{"formula": "hexagonal TaN", "sg": "P6̄2m", "case": "ε structure, uniaxial tensile stress in the [0001] direction", "xc": "r²SCAN", "bond distance r_Ta–N (bond with the largest elongation, ε_tensile = 12.5%) [Å]": 2.262, "bond distance r_Ta–N (bond with the largest elongation, ε_tensile = 15%) [Å]": 2.283, "bond distance r_Ta–N (bond with the largest elongation, ε_tensile = 17.5%) [Å]": 2.307}